DFT results

Formula  Theory  Remark  Pt–Cl distance in the transition state, breaking bond [angstrom]  Length of the forming Cl-Si bond in the transition state [angstrom]  Rigid-slab imaginary frequency at the first-order saddle point, given as a positive number [1/cm]  net Bader charge of the adsorbate at the transition state [e]  ZPE(TS) − ZPE(reactant state) [eV]
PtCl2(CO)2(a) + SiCl3(a) → PtCl(CO)2(a) + SiCl4(a) step at the silicon-terminated (011) plane of PtSi (indexed with b < a < c)  rev-vdW-DF2  further bonds break past the saddle  2.66  2.66  82  -1.84  -0.02